Task: estimate the vdW-DF-cx result for TaWMo4P6 in Pmm2.
Answer: average DOS within approximately ±0.4 eV of the Fermi level 0.411 states/eV per atom

Task: estimate the DFT (PBE) result for the (11-20) facet of trigonal InAuSb2 in P3m1, no. 156 (t_film = 4.3 Å) (remark: doubtful: it includes the strain energy of another functional's geometry).
Answer: E_surf 0.32 J/m2

Task: estimate the DFT (PBE) result for a tin dopant on a scandium site (Sn_Sc) in rhombohedral ScIn2GaO6 in R3, no. 146 (1 in every 4 substituted).
Answer: calculated largest eigenvalue gap in the neighborhood of the Fermi level 1.699 eV and calculated highest occupied to lowest unoccupied eigenvalue gap 0.000 eV

Task: estimate the DFT-LDA result for the (10-10) facet of hexagonal Na2LiSn in P63/mmc, no. 194 (t_film = 8.7 Å).
Answer: average DOS within approximately ±0.2 eV of the Fermi level 0.961 states/eV per atom

Task: estimate the r2SCAN+rVV10 result for the (10-10) surface of NbSiC2 in P63mc (8.3 Å film).
Answer: calculated E_gap 0.00 eV

Task: estimate the RPBE result for a tungsten dopant on a rhenium site (W_Re) in cubic rhenium trioxide (1 in every 8 substituted) (remark: doubtful: the k-mesh, or the interpolation on it, may be too coarse).
Answer: average DOS within approximately ±0.4 eV of the Fermi level 0.233 states/eV per atom

Task: estimate the MS2 result for the (11-20) surface of CsAsF6 in R-3 (11.1 Å film).
Answer: calculated E_gap 6.22 eV

Q: What does SevenNet-l3i5 (machine-learned potential) give for orthorhombic Pd2Pt4Ge3 in Amm2, no. 38?
A: The formation energy is -0.46 eV/atom.

Task: estimate the PW91 result for the (1 1 0) facet of orthorhombic Ga2PAs in Pmc21, no. 26 (t_film = 10.3 Å).
Answer: EA 3.88 eV

Q: What does DFT (PBEsol) give for the (0 0 1) facet of monoclinic Al2Cu in C2/m, no. 12 (t_film = 4.5 Å)?
A: The E_vac − E_F is 4.65 eV.

Q: What does DFT (PBE) give for an isolated sheet of Sn2Ge2H?
A: The lattice constant a is 4.373 angstrom and the thickness d from the bottommost to the topmost atom is 14.91 angstrom.

Task: estimate the SevenNet-l3i5 (machine-learned potential) result for the (001) surface of rock-salt LuS in Fm-3m (15.9 Å film).
Answer: E_surf 0.52 J/m2